Calculated properties

Compound, Space group, Case, Functional, Distance from Cu to its nearest atom (at the core) [Å], Löwdin charge of Cu (at the core) [e], Distance of its best site from the core's centre [Å], Excess Voronoi volume of its best site in the clean core [%]
Mo, Im-3m, "Cu solute substituting for Mo at the 71° mixed dislocation with Burgers vector 1/2⟨111⟩, Burgers vector b = 1/2⟨111⟩, ξ = ⟨111⟩, glide on (110), linear defect density of 1 per 8.1 Å", DFT-PBEsol, 2.46, 0.61, 1.3, -3.4